DFT results

compound & space group & system & method & remark & result \\
\hline
Sc$_3$GaO & #221 & S$_{\mathrm{O}}$, 1 in 7 & DFT (r2SCAN) & - & DOS within ~0.4 eV of E$_F$ 0.645 states/eV per atom \\
Ba$_2$Sr$_4$TiO$_8$ & #139 & - & DFT (r2SCAN) & doubtful: the cell and its end members may not have kept one structure & formation energy referenced to the Fm-3m phases of Sr$_6$TiO$_8$ and Ba$_6$TiO$_8$ 33.33 meV atom⁻¹ \\
YRuZn$_2$(100) surface & #139 & 4.0 Å film & DFT (r2SCAN) & - & γ$_{surf}$ 1.14 J m-2 \\
Pt$_2$SSe$_3$ & #8 & atomically thin sheet, 2 layers & rVV10 & - & cleavage energy E$_{cl}$ 0.54 J m-2 \\